Relaxed structures from a DFT study of these cases:
- the (112)[1-10] symmetric tilt grain boundary in C11b MoSi2; pulled along its normal at 0 K with the lateral lattice held, 42-site bicrystal 4.5 Å across at its narrowest with boundaries 14 Å apart
- a perfect crystal of C11b MoSi2; pulled normal to (112) at 0 K with the lateral lattice held and no shear, in its smallest cell

They can include metastable forms, forms that only their symmetry keeps from distorting, and reference structures, such as a clean host or a free molecule. Many lattices were held, and may come from another functional. Learned potentials proposed many of the starting structures, and made any amorphous part.

A periodic cell (14 Mo and 28 Si atoms), relaxed in RPBE with the lattice held, which leaves a tensile stress of 22.6 GPa along z:
42
Lattice="4.5715 0 0 0 4.5607 0 0 0 31.4603" pbc="T T T"
Mo 1.14 0.391 0.019
Si 3.425 4.039 1.279
Si 1.14 2.657 1.441
Mo 3.425 1.679 2.604
Si 1.14 0.604 3.336
Si 3.425 3.951 3.986
Mo 1.139 2.843 4.714
Si 3.425 1.701 5.356
Si 1.14 0.553 6.127
Mo 3.425 3.988 6.811
Si 1.14 2.855 7.476
Si 3.426 1.698 8.237
Mo 1.14 0.564 8.9
Si 3.426 3.999 9.584
Si 1.14 2.852 10.358
Mo 3.425 1.709 10.995
Si 1.14 0.605 11.733
Si 3.425 3.942 12.368
Mo 1.139 2.877 13.117
Si 3.424 1.908 14.312
Si 1.139 0.519 14.442
Mo 3.425 4.174 15.728
Si 1.139 0.522 17.004
Si 3.424 1.909 17.144
Mo 1.139 2.881 18.331
Si 3.424 3.95 19.076
Si 1.139 0.611 19.713
Mo 3.425 1.716 20.449
Si 1.139 2.86 21.088
Si 3.425 4.007 21.862
Mo 1.139 0.573 22.544
Si 3.425 1.707 23.209
Si 1.139 2.864 23.97
Mo 3.425 3.998 24.634
Si 1.139 0.564 25.315
Si 3.425 1.711 26.092
Mo 1.139 2.855 26.726
Si 3.425 3.958 27.469
Si 1.14 0.625 28.097
Mo 3.425 1.687 28.854
Si 1.14 2.653 30.066
Si 3.425 4.045 30.178

A periodic cell (14 Mo and 28 Si atoms), relaxed in RPBE with the lattice held, which leaves a tensile stress of 22.9 GPa along z:
42
Lattice="4.5715 0 0 0 4.5607 0 0 0 31.6738" pbc="T T T"
Mo 1.142 0.372 0.021
Si 3.428 4.039 1.295
Si 1.142 2.641 1.427
Mo 3.427 1.681 2.641
Si 1.142 0.622 3.407
Si 3.427 3.951 4.02
Mo 1.141 2.85 4.778
Si 3.427 1.707 5.41
Si 1.142 0.561 6.188
Mo 3.428 3.995 6.869
Si 1.142 2.86 7.534
Si 3.428 1.705 8.298
Mo 1.142 0.57 8.964
Si 3.428 4.004 9.643
Si 1.142 2.859 10.424
Mo 3.428 1.714 11.053
Si 1.142 0.616 11.813
Si 3.428 3.94 12.421
Mo 1.142 2.887 13.196
Si 3.428 1.931 14.43
Si 1.142 0.53 14.536
Mo 3.428 4.198 15.838
Si 1.144 0.534 17.124
Si 3.429 1.931 17.247
Mo 1.143 2.893 18.465
Si 3.429 3.952 19.231
Si 1.143 0.623 19.846
Mo 3.428 1.724 20.601
Si 1.143 2.868 21.233
Si 3.429 4.014 22.013
Mo 1.143 0.581 22.692
Si 3.429 1.717 23.359
Si 1.143 2.872 24.123
Mo 3.429 4.008 24.787
Si 1.143 0.574 25.466
Si 3.429 1.719 26.249
Mo 1.143 2.865 26.874
Si 3.429 3.96 27.646
Si 1.143 0.645 28.239
Mo 3.429 1.69 29.029
Si 1.142 2.639 30.293
Si 3.428 4.046 30.375

A periodic cell (1 Mo and 2 Si atoms), relaxed in r2SCAN with the lattice held, which leaves a tensile stress of 0.1 GPa along z:
3
Lattice="-2.2654 1.1353 1.9603 2.2654 1.1353 1.9603 0 4.5201 0" pbc="T T T"
Mo 0 0 0
Si 0 2.251 1.314
Si 0 4.54 2.607

A periodic cell (1 Mo and 2 Si atoms), relaxed in r2SCAN with the lattice held, which leaves a tensile stress of 13.1 GPa along z:
3
Lattice="-2.2654 1.1353 2.0191 2.2654 1.1353 2.0191 0 4.5201 0" pbc="T T T"
Mo 0 0 0
Si 0 2.249 1.358
Si 0 4.542 2.68

A periodic cell (1 Mo and 2 Si atoms), relaxed in r2SCAN with the lattice held, which leaves a tensile stress of 23.0 GPa along z:
3
Lattice="-2.2654 1.1353 2.0779 2.2654 1.1353 2.0779 0 4.5201 0" pbc="T T T"
Mo 0 0 0
Si 0 2.246 1.399
Si 0 4.545 2.757

A periodic cell (1 Mo and 2 Si atoms), relaxed in r2SCAN with the lattice held, which leaves a tensile stress of 30.2 GPa along z:
3
Lattice="-2.2654 1.1353 2.1367 2.2654 1.1353 2.1367 0 4.5201 0" pbc="T T T"
Mo 0 0 0
Si 0 2.241 1.434
Si 0 4.55 2.839

A periodic cell (1 Mo and 2 Si atoms), relaxed in r2SCAN with the lattice held, which leaves a tensile stress of 35.0 GPa along z:
3
Lattice="-2.2654 1.1353 2.1956 2.2654 1.1353 2.1956 0 4.5201 0" pbc="T T T"
Mo 0 0 0
Si 0 2.233 1.457
Si 0 4.558 2.934

A periodic cell (1 Mo and 2 Si atoms), relaxed in r2SCAN with the lattice held, which leaves a tensile stress of 35.9 GPa along z:
3
Lattice="-2.2654 1.1353 2.3132 2.2654 1.1353 2.3132 0 4.5201 0" pbc="T T T"
Mo 0 0 0
Si 0 2.196 1.429
Si 0 4.595 3.197

A periodic cell (1 Mo and 2 Si atoms), relaxed in r2SCAN with the lattice held, which leaves a tensile stress of 31.6 GPa along z:
3
Lattice="-2.2654 1.1353 2.372 2.2654 1.1353 2.372 0 4.5201 0" pbc="T T T"
Mo 0 0 0
Si 0 2.175 1.379
Si 0 4.616 3.365

A periodic cell (1 Mo and 2 Si atoms), relaxed in r2SCAN with the lattice held, which leaves a tensile stress of 27.3 GPa along z:
3
Lattice="-2.2654 1.1353 2.4308 2.2654 1.1353 2.4308 0 4.5201 0" pbc="T T T"
Mo 0 0 0
Si 0 2.163 1.343
Si 0 4.627 3.519

A periodic cell (1 Mo and 2 Si atoms), relaxed in r2SCAN with the lattice held, which leaves a tensile stress of 36.8 GPa along z:
3
Lattice="-2.2654 1.1353 2.2838 2.2654 1.1353 2.2838 0 4.5201 0" pbc="T T T"
Mo 0 0 0
Si 0 2.207 1.446
Si 0 4.584 3.122

A periodic cell (1 Mo and 2 Si atoms), relaxed in r2SCAN with the lattice held, which leaves a tensile stress of 37.0 GPa along z:
3
Lattice="-2.2654 1.1353 2.2691 2.2654 1.1353 2.2691 0 4.5201 0" pbc="T T T"
Mo 0 0 0
Si 0 2.213 1.453
Si 0 4.578 3.086

A periodic cell (1 Mo and 2 Si atoms), relaxed in PBEsol with the lattice held, which leaves a tensile stress of 0.3 GPa along z:
3
Lattice="-2.2606 1.133 1.9562 2.2606 1.133 1.9562 0 4.5106 0" pbc="T T T"
Mo 0 0 0
Si 0 2.248 1.31
Si 0 4.529 2.602

A periodic cell (1 Mo and 2 Si atoms), relaxed in PBEsol with the lattice held, which leaves a tensile stress of 13.1 GPa along z:
3
Lattice="-2.2606 1.133 2.0149 2.2606 1.133 2.0149 0 4.5106 0" pbc="T T T"
Mo 0 0 0
Si 0 2.246 1.353
Si 0 4.531 2.676

A periodic cell (1 Mo and 2 Si atoms), relaxed in PBEsol with the lattice held, which leaves a tensile stress of 22.8 GPa along z:
3
Lattice="-2.2606 1.133 2.0736 2.2606 1.133 2.0736 0 4.5106 0" pbc="T T T"
Mo 0 0 0
Si 0 2.243 1.392
Si 0 4.533 2.755

A periodic cell (1 Mo and 2 Si atoms), relaxed in PBEsol with the lattice held, which leaves a tensile stress of 29.8 GPa along z:
3
Lattice="-2.2606 1.133 2.1323 2.2606 1.133 2.1323 0 4.5106 0" pbc="T T T"
Mo 0 0 0
Si 0 2.238 1.425
Si 0 4.538 2.84
